DFT results

* amorphous 1:2:1 indium-gallium-zinc oxide, In atom (bonded to 6 O; 3.85 Å from the defect) at an O vacancy holding two H (charge 0; as two H on metals; the missing O was bonded to 3 In; nearest metals In at 2.1 Å, In at 2.1 Å, In at 2.1 Å, Ga at 3.2 Å and Zn at 3.7 Å): r²SCAN (remark: not checked against measurements; a learned potential made the glass; with the core hole its sign may differ) initial-state In 1s binding-energy shift (relative to its element's mean in the defect-free film) 0.23 eV, initial-state In 1s binding-energy shift (relative to the same atom without the defect) 0.18 eV
* amorphous 1:1:2 indium-gallium-zinc oxide, In atom (bonded to 5 O; to 6 O without the defect; 2.12 Å from the defect) at an O vacancy (charge 0; the missing O was bonded to 1 In, 1 Ga and 2 Zn; nearest metals Zn at 1.6 Å, Zn at 1.7 Å, In at 2.1 Å, Ga at 2.9 Å and Ga at 3.7 Å): r²SCAN (remark: not checked against measurements; a learned potential made the glass; includes a lasting rearrangement of the glass; with the core hole its sign may differ) initial-state In 1s binding-energy shift (relative to its element's mean in the defect-free film) 0.18 eV, initial-state In 1s binding-energy shift (relative to the same atom without the defect) 0.41 eV
* amorphous 3:1:1 indium-gallium-zinc oxide, In atom (bonded to 5 O; 2.76 Å from the defect) at interstitial H (charge +1; as a hydroxyl; nearest metals In at 2.5 Å, Zn at 2.6 Å, In at 2.8 Å, In at 2.8 Å and Zn at 2.8 Å): r²SCAN (remark: not checked against measurements; a learned potential made the glass; includes a lasting rearrangement of the glass; without the cell's charged background, about 0.2 eV higher per unit of positive charge; with the core hole its sign may differ) initial-state In 1s binding-energy shift (relative to its element's mean in the defect-free film) -0.12 eV, initial-state In 1s binding-energy shift (relative to the same atom without the defect) -0.09 eV
* InGaZnO4 in the amorphous phase, In atom (bonded to 5 O; to 6 O without the defect; 2.32 Å from the defect) at an O vacancy (charge 0; the missing O was bonded to 3 In and 1 Ga; nearest metals Ga at 1.8 Å, In at 2.0 Å, In at 2.3 Å, In at 2.6 Å and Ga at 3.6 Å): r²SCAN (remark: not checked against measurements; a learned potential made the glass; it may ionize in a larger cell; with the core hole its sign may differ) initial-state In 1s binding-energy shift (relative to its element's mean in the defect-free film) 0.29 eV, initial-state In 1s binding-energy shift (relative to the same atom without the defect) 0.26 eV
* amorphous 2:2:1 indium-gallium-zinc oxide, In atom (bonded to 6 O; 2.63 Å from the defect) at interstitial H (charge +1; as a hydroxyl; nearest metals In at 2.3 Å, Ga at 2.6 Å, In at 2.6 Å, In at 2.7 Å and Ga at 2.9 Å): r²SCAN (remark: not checked against measurements; a learned potential made the glass; without the cell's charged background, about 0.2 eV higher per unit of positive charge; with the core hole its sign may differ) initial-state In 1s binding-energy shift (relative to its element's mean in the defect-free film) -0.13 eV, initial-state In 1s binding-energy shift (relative to the same atom without the defect) -0.11 eV
* amorphous 2:1:1 indium-gallium-zinc oxide, In atom (bonded to 6 O; 2.70 Å from the defect) at interstitial H (charge +1; as a hydroxyl; nearest metals In at 2.7 Å, In at 2.7 Å, In at 2.8 Å, In at 3.2 Å and Ga at 3.4 Å): r²SCAN (remark: not checked against measurements; a learned potential made the glass; without the cell's charged background, about 0.2 eV higher per unit of positive charge; with the core hole its sign may differ) initial-state In 1s binding-energy shift (relative to its element's mean in the defect-free film) 0.28 eV, initial-state In 1s binding-energy shift (relative to the same atom without the defect) 0.36 eV
* amorphous In-Ga mixed oxide with a molar In-to-Ga ratio of 1:1, In atom (bonded to 5 O; 2.50 Å from the defect) at an O vacancy (charge +2; the missing O was bonded to 4 In; nearest metals In at 2.1 Å, In at 2.2 Å, In at 2.5 Å, In at 2.7 Å and Ga at 3.7 Å): r²SCAN (remark: not checked against measurements; a learned potential made the glass; without the cell's charged background, about 0.2 eV higher per unit of positive charge; with the core hole its sign may differ) initial-state In 1s binding-energy shift (relative to its element's mean in the defect-free film) -0.10 eV, initial-state In 1s binding-energy shift (relative to the same atom without the defect) -0.09 eV
* amorphous In-Ga-Zn oxide (In:Ga:Zn = 3:1:2), In atom (bonded to 5 O; to 6 O without the defect; 3.59 Å from the defect) at an O vacancy (charge +2; the missing O was bonded to 3 In and 1 Zn; nearest metals Zn at 1.9 Å, In at 2.3 Å, In at 2.4 Å, In at 2.6 Å and In at 3.4 Å): r²SCAN (remark: not checked against measurements; a learned potential made the glass; includes a lasting rearrangement of the glass; without the cell's charged background, about 0.2 eV higher per unit of positive charge; with the core hole its sign may differ) initial-state In 1s binding-energy shift (relative to its element's mean in the defect-free film) 0.10 eV, initial-state In 1s binding-energy shift (relative to the same atom without the defect) -0.05 eV
* amorphous 5:1:6 indium-gallium-zinc oxide, In atom (bonded to 5 O; 3.70 Å from the defect) at interstitial H (charge +1; as a hydroxyl; nearest metals Zn at 2.5 Å, In at 2.5 Å, Ga at 2.6 Å, Zn at 2.7 Å and Zn at 3.0 Å): r²SCAN (remark: not checked against measurements; a learned potential made the glass; includes a lasting rearrangement of the glass; without the cell's charged background, about 0.2 eV higher per unit of positive charge; with the core hole its sign may differ) initial-state In 1s binding-energy shift (relative to its element's mean in the defect-free film) -0.08 eV, initial-state In 1s binding-energy shift (relative to the same atom without the defect) -0.12 eV
* In2O3 in the amorphous phase, In atom (bonded to 5 O; 2.88 Å from the defect) at interstitial H (charge -1; as a hydroxyl; nearest metals In at 2.6 Å, In at 2.6 Å, In at 2.8 Å, In at 2.9 Å and In at 3.0 Å): r²SCAN (remark: not checked against measurements; a learned potential made the glass; it may ionize in a larger cell; metals trap two of the electrons, and in HSE06 such forms are almost never as stable as charge +1; includes a lasting rearrangement of the glass; without the cell's charged background, about 0.2 eV higher per unit of positive charge; with the core hole its sign may differ) initial-state In 1s binding-energy shift (relative to its element's mean in the defect-free film) 0.45 eV, initial-state In 1s binding-energy shift (relative to the same atom without the defect) 0.06 eV
* amorphous 2:1:2 indium-gallium-zinc oxide, In atom (neighbours O at 2.07, 2.08, 2.14, 2.17 and 2.23 Å; nearest metal In at 3.26 Å), defect-free, quenched sample 2: r²SCAN (remark: not checked against measurements; a learned potential made the glass) initial-state In 1s binding-energy shift (relative to its element's mean in the defect-free film) -0.01 eV
* amorphous 5:1:3 indium-gallium-zinc oxide, In atom (neighbours O at 2.09, 2.10, 2.13 and 2.25 Å; H at 1.87 Å; nearest metal Ga at 2.99 Å; 1.87 Å from the defect) at an O vacancy holding two H (charge +2; as one H on metal and a hydroxyl; the missing O was bonded to 3 In and 1 Zn; nearest metals In at 2.1 Å, In at 2.1 Å, In at 2.6 Å, Zn at 2.7 Å and In at 3.6 Å): r²SCAN (remark: not checked against measurements; a learned potential made the glass; includes a lasting rearrangement of the glass; without the cell's charged background, about 0.2 eV higher per unit of positive charge; with the core hole its sign may differ) initial-state In 1s binding-energy shift (relative to its element's mean in the defect-free film) 0.46 eV, initial-state In 1s binding-energy shift (relative to the same atom without the defect) 0.35 eV
* amorphous 4:1:1 indium-gallium-zinc oxide, In atom (bonded to 6 O; 3.53 Å from the defect) at an O vacancy (charge 0; the missing O was bonded to 1 In and 2 Ga; nearest metals Ga at 1.4 Å, In at 1.9 Å, Ga at 2.0 Å, In at 3.5 Å and In at 3.6 Å): r²SCAN (remark: not checked against measurements; a learned potential made the glass; with the core hole its sign may differ) initial-state In 1s binding-energy shift (relative to its element's mean in the defect-free film) 0.72 eV, initial-state In 1s binding-energy shift (relative to the same atom without the defect) 0.13 eV
* amorphous In-Ga mixed oxide with a molar In-to-Ga ratio of 3:1, In atom (bonded to 5 O; 2.60 Å from the defect) at interstitial H (charge -1; as a hydroxyl; nearest metals In at 2.4 Å, In at 2.5 Å, In at 2.6 Å, Ga at 2.9 Å and In at 2.9 Å): r²SCAN (remark: not checked against measurements; a learned potential made the glass; it may ionize in a larger cell; metals trap two of the electrons, and in HSE06 such forms are almost never as stable as charge +1; without the cell's charged background, about 0.2 eV higher per unit of positive charge; with the core hole its sign may differ) initial-state In 1s binding-energy shift (relative to its element's mean in the defect-free film) -0.12 eV, initial-state In 1s binding-energy shift (relative to the same atom without the defect) -0.10 eV
* amorphous 3:2:1 indium-gallium-zinc oxide, In atom (bonded to 6 O; 3.79 Å from the defect) at an O vacancy holding one H (charge -1; as H on metal; the missing O was bonded to 2 In and 2 Ga; nearest metals In at 2.0 Å, In at 2.3 Å, Ga at 2.3 Å, Ga at 2.3 Å and In at 2.9 Å): r²SCAN (remark: not checked against measurements; a learned potential made the glass; it may ionize in a larger cell; metals trap two of the electrons, and in HSE06 such forms are almost never as stable as charge +1; without the cell's charged background, about 0.2 eV higher per unit of positive charge; with the core hole its sign may differ) initial-state In 1s binding-energy shift (relative to its element's mean in the defect-free film) 0.14 eV, initial-state In 1s binding-energy shift (relative to the same atom without the defect) -0.06 eV
* amorphous In-Zn oxide (In:Zn = 1:3), In atom (bonded to 4 O; to 5 O without the defect; 2.62 Å from the defect) at an O vacancy (charge +2; the missing O was bonded to 4 In; nearest metals In at 2.2 Å, In at 2.5 Å, In at 2.6 Å, In at 2.6 Å and Zn at 2.9 Å): r²SCAN (remark: not checked against measurements; a learned potential made the glass; without the cell's charged background, about 0.2 eV higher per unit of positive charge; with the core hole its sign may differ) initial-state In 1s binding-energy shift (relative to its element's mean in the defect-free film) 0.73 eV, initial-state In 1s binding-energy shift (relative to the same atom without the defect) 0.47 eV
* amorphous In-Ga mixed oxide with a molar In-to-Ga ratio of 1:5, In atom (bonded to 5 O; 3.03 Å from the defect) at an O vacancy (charge +2; the missing O was bonded to 3 Ga; nearest metals Ga at 2.0 Å, Ga at 2.1 Å, Ga at 2.5 Å, In at 3.0 Å and Ga at 3.3 Å): r²SCAN (remark: not checked against measurements; a learned potential made the glass; without the cell's charged background, about 0.2 eV higher per unit of positive charge; with the core hole its sign may differ) initial-state In 1s binding-energy shift (relative to its element's mean in the defect-free film) 0.25 eV, initial-state In 1s binding-energy shift (relative to the same atom without the defect) -0.07 eV
* amorphous In-Ga mixed oxide with a molar In-to-Ga ratio of 1:2, In atom (bonded to 5 O; to 6 O without the defect; 3.98 Å from the defect) at an O vacancy holding one H (charge -1; as H on metal; the missing O was bonded to 1 In and 3 Ga; nearest metals In at 2.0 Å, Ga at 2.1 Å, Ga at 2.2 Å, Ga at 2.4 Å and Ga at 3.2 Å): r²SCAN (remark: not checked against measurements; a learned potential made the glass; metals trap two of the electrons, and in HSE06 such forms are almost never as stable as charge +1; without the cell's charged background, about 0.2 eV higher per unit of positive charge; with the core hole its sign may differ) initial-state In 1s binding-energy shift (relative to its element's mean in the defect-free film) 0.00 eV, initial-state In 1s binding-energy shift (relative to the same atom without the defect) -0.06 eV
* amorphous 4:2:3 indium-gallium-zinc oxide, In atom (with a share of the trapped electrons; neighbours O at 2.08, 2.19, 2.20 and 2.34 Å; nearest metal In at 2.81 Å; 2.25 Å from the defect) at an O vacancy (charge 0; the missing O was bonded to 4 In; nearest metals In at 2.2 Å, In at 2.2 Å, In at 2.4 Å, In at 2.4 Å and In at 3.1 Å): r²SCAN (remark: not checked against measurements; a learned potential made the glass; with the core hole its sign may differ) initial-state In 1s binding-energy shift (relative to its element's mean in the defect-free film) 0.65 eV, initial-state In 1s binding-energy shift (relative to the same atom without the defect) 0.42 eV
* amorphous In-Zn mixed oxide with a molar In-to-Zn ratio of 1:1, In atom (bonded to 5 O; 3.67 Å from the defect) at interstitial H (charge -1; as a hydroxyl; nearest metals In at 2.3 Å, In at 2.7 Å, Zn at 2.8 Å, In at 2.8 Å and Zn at 3.0 Å): r²SCAN (remark: not checked against measurements; a learned potential made the glass; it may ionize in a larger cell; metals trap two of the electrons, and in HSE06 such forms are almost never as stable as charge +1; includes a lasting rearrangement of the glass; without the cell's charged background, about 0.2 eV higher per unit of positive charge; with the core hole its sign may differ) initial-state In 1s binding-energy shift (relative to its element's mean in the defect-free film) 0.42 eV, initial-state In 1s binding-energy shift (relative to the same atom without the defect) -0.07 eV
* amorphous In-Ga oxide (In:Ga = 2:1), In atom (bonded to 6 O; 3.72 Å from the defect) at an O vacancy (charge 0; the missing O was bonded to 1 In and 2 Ga; nearest metals Ga at 2.0 Å, In at 2.1 Å, Ga at 2.3 Å, In at 2.4 Å and In at 3.2 Å): r²SCAN (remark: not checked against measurements; a learned potential made the glass; with the core hole its sign may differ) initial-state In 1s binding-energy shift (relative to its element's mean in the defect-free film) 0.42 eV, initial-state In 1s binding-energy shift (relative to the same atom without the defect) 0.04 eV
* amorphous 1:3:6 indium-gallium-zinc oxide, In atom (bonded to 5 O; 3.65 Å from the defect) at an O vacancy (charge 0; the missing O was bonded to 2 In, 1 Ga and 1 Zn; nearest metals Zn at 1.8 Å, In at 1.8 Å, Ga at 2.3 Å, In at 2.6 Å and Zn at 3.3 Å): r²SCAN (remark: not checked against measurements; a learned potential made the glass; it may ionize in a larger cell; with the core hole its sign may differ) initial-state In 1s binding-energy shift (relative to its element's mean in the defect-free film) -0.19 eV, initial-state In 1s binding-energy shift (relative to the same atom without the defect) -0.13 eV
* amorphous In-Zn mixed oxide with a molar In-to-Zn ratio of 2:1, In atom (bonded to 6 O; 3.88 Å from the defect) at an O vacancy holding two H (charge +2; as one H on metal and a hydroxyl; the missing O was bonded to 2 In and 2 Zn; nearest metals In at 2.0 Å, Zn at 2.1 Å, In at 2.7 Å, Zn at 3.3 Å and Zn at 3.4 Å): r²SCAN (remark: not checked against measurements; a learned potential made the glass; without the cell's charged background, about 0.2 eV higher per unit of positive charge; with the core hole its sign may differ) initial-state In 1s binding-energy shift (relative to its element's mean in the defect-free film) 0.17 eV, initial-state In 1s binding-energy shift (relative to the same atom without the defect) 0.07 eV
* amorphous 2:3:1 indium-gallium-zinc oxide, In atom (bonded to 6 O; 3.46 Å from the defect) at interstitial H (charge +1; as a hydroxyl; nearest metals Ga at 2.6 Å, In at 2.6 Å, Ga at 2.7 Å, In at 2.8 Å and In at 3.0 Å): r²SCAN (remark: not checked against measurements; a learned potential made the glass; without the cell's charged background, about 0.2 eV higher per unit of positive charge; with the core hole its sign may differ) initial-state In 1s binding-energy shift (relative to its element's mean in the defect-free film) -0.15 eV, initial-state In 1s binding-energy shift (relative to the same atom without the defect) 0.19 eV
* amorphous In-Zn mixed oxide with a molar In-to-Zn ratio of 5:1, In atom (neighbours O at 2.10, 2.13, 2.25, 2.32 and 2.38 Å; nearest metal In at 3.32 Å; 4.0 Å from the defect) at an O vacancy (charge +2; the missing O was bonded to 4 In; nearest metals In at 2.1 Å, In at 2.2 Å, In at 2.3 Å, In at 2.3 Å and In at 3.4 Å): r²SCAN (remark: not checked against measurements; a learned potential made the glass; includes a lasting rearrangement of the glass; without the cell's charged background, about 0.2 eV higher per unit of positive charge; with the core hole its sign may differ) initial-state In 1s binding-energy shift (relative to its element's mean in the defect-free film) 0.76 eV, initial-state In 1s binding-energy shift (relative to the same atom without the defect) 0.93 eV